Simulation summary

* AgCuNi6 [C2/m, No. 12]: DFT (PBEsol) mean distance between the nickel site and the 12 closest atoms 2.517 Å
* Ag4Ni7 [C2/m, No. 12]: r2SCAN meta-GGA mean distance between the nickel site and the 12 closest atoms 2.608 Å